Calculated properties

V2OS3 (C2/m) by r2SCAN+rVV10 → volume 17.7 Å^3/atom
MoMnSi (Pnma) by r²SCAN → maximum on-site magnetic moment 2.89 Bohr magnetons, spontaneous magnetization 0.00 T, abs((N_↑ − N_↓)/(N_↑ + N_↓)) at EF 0.00 %, energetic preference for ferromagnetism over the lowest-lying alternative ordering -78.6 meV per magnetic atom
Ba2CeTaO5N (I4mm) by HSE → volume 15.6 Å^3/atom
Li2SrCr2Se5 (P3) by r²SCAN (remark: the magnetic order is undecided) → maximum on-site magnetic moment 2.98 Bohr magnetons, spontaneous magnetization 0.33 T, energetic preference for ferromagnetism over the lowest-lying alternative ordering 0.0 meV per magnetic atom
Co2TeO6 (P-31m) by r2SCAN+rVV10 → modulus of rigidity 54 GPa, elastic modulus 132 GPa
NiPdCu2 (P4/mmm) by r²SCAN → maximum on-site magnetic moment 0.64 Bohr magnetons, spontaneous magnetization 0.00 T, abs((N_↑ − N_↓)/(N_↑ + N_↓)) at EF 0.00 %, energetic preference for ferromagnetism over the lowest-lying alternative ordering -11 meV per magnetic atom
MgTi3O6 (R3) by r2SCAN+DMFT at 600 K, paramagnetic → largest instantaneous local magnetic moment along one axis from DMFT 1.33 Bohr magnetons, DMFT long-time local moment along one axis in the paramagnetic state, maximum over sites 0.55 Bohr magnetons, DMFT gap in the paramagnetic phase 0.0 eV
NaAgCuAuS2 (I-4m2) by HSE → heat of formation -0.48 eV per atom
Co3ZnC (Pm-3m) by GGA-PBEsol → crystal density 8.44 g/cm^3, energy above the lowest-energy combination of other phases -36 meV atom⁻¹, Fermi-level density of states 0.63 per eV per atom
Ni2Ga2O5 (P2) by r2SCAN+U → theoretical E_gap 1.14 eV
CoBe2 (P6/mmm) by r²SCAN → modulus of rigidity 135 GPa, elastic modulus 318 GPa
Fe3Co4B3 (10-10) (P6_3mc) by r²SCAN → work function Φ 4.34 eV
Sc6Ga2O (Fm-3m) by GGA-PBEsol → volume 18.0 Å^3/atom
Sc4Zr5S9 (P-6m2) by r2SCAN+rVV10 → bulk modulus K 132 GPa
CuTiS2 (P2/m) by r2SCAN+rVV10 (remark: the magnetic order is undecided) → maximum on-site magnetic moment 0.20 Bohr magnetons, spontaneous magnetization 0.02 T, abs((N_↑ − N_↓)/(N_↑ + N_↓)) at EF 12 %, energetic preference for ferromagnetism over the lowest-lying alternative ordering -0.2 meV per magnetic atom
Sr21Bi8Br18 (1 1 0) (Fm-3m) by r²SCAN (remark: may be polar) → specific surface energy 0.43 J/m^2
Rb3LiMn2ScF11 (C2/m) by r2SCAN+U → maximum on-site magnetic moment 4.22 Bohr magnetons, spontaneous magnetization 0.00 T, energetic preference for ferromagnetism over the lowest-lying alternative ordering -17 meV per magnetic atom
WC-type TaN (20-21) by r²SCAN → specific surface energy 3.25 J/m^2
BiFeInTe4 (P-1) by r2SCAN+rVV10 → volume 32.8 Å^3/atom
Bi2ZnFeTe5 (P-3m1) by HSE06+D3 → theoretical minimum direct energy gap 1.03 eV, crystal density 7.50 g/cm^3
Pt2TiGe (Cmcm) by r²SCAN → crystal density 13.78 g/cm^3, energy above the lowest-energy combination of other phases 153 meV atom⁻¹, cohesive energy 5.70 eV per atom, Fermi-level density of states 0.28 per eV per atom
CuAu5Se3 (P1) by r2SCAN+rVV10 → volume 20.7 Å^3/atom
Fe3Sb2O7Br (R3m) by r2SCAN+U+rVV10 → energy gain of the lowest magnetic state found (collinear or noncollinear) over the trial's own order 2.9 meV per magnetic atom, noncollinear stabilization energy with the crystal structure held fixed 3.6 meV per magnetic atom, spin-spin angle θij of the nearest noncollinear pair 122 °, energy gain of noncollinear order over the lowest collinear state 2.4 meV per magnetic atom, E(lowest coplanar or collinear) − E(noncoplanar) 0.0 meV per magnetic atom, ΔE = E(FM) − E(lowest order, noncollinear included) 38 meV per magnetic atom
La4BiSbO10 (P-1), without spin polarization by r2SCAN+rVV10 → heat of formation -2.98 eV per atom
MnO (F-43m), (100) surface by r2SCAN+U → specific surface energy 1.12 J/m^2
Li7O2 (P-3m1) by r²SCAN → crystal density 1.26 g/cm^3, energy above the lowest-energy combination of other phases 97 meV atom⁻¹, cohesive energy 3.08 eV per atom, Fermi-level density of states 0.16 per eV per atom
BaAuInO4 (P2_1/c) by r²SCAN → crystal density 7.59 g/cm^3, energy above the lowest-energy combination of other phases 48 meV atom⁻¹, cohesive energy 4.39 eV per atom
SbSe2 (C2/m), without spin polarization by r2SCAN+rVV10 → heat of formation -0.22 eV per atom
CaIn2 (Fd-3m) by the RPA on formation and cohesion (on r2SCAN's orbitals) (remark: from fcc In) → random-phase-approximation (RPA) formation energy -0.35 eV per atom
VTcO4 (I4_1md) by r2SCAN+U → bulk modulus K 254 GPa
HfMn7Co16Si8 (Fm-3m) by r²SCAN → bulk modulus K 231 GPa
NiAs-type IrSn (P63/mmc), (20-21) surface by r²SCAN → specific surface energy 1.55 J/m^2